## Nb$_8$Ni$_2$GaSi (niobium nickel gallium silicide) (#89)
PBEsol results
density: 8.410 g/cm³
mean distance to the nearest neighbour: 2.547 Å
lattice constant a: 6.191 Å
lattice constant c: 4.937 Å
mean distance from the Ga site to its 10 nearest neighbours: 2.653 Å

## AgPbF6 (P-1)
PBE results
density of states within about 0.2 eV of the Fermi level: 0.504 states/eV per atom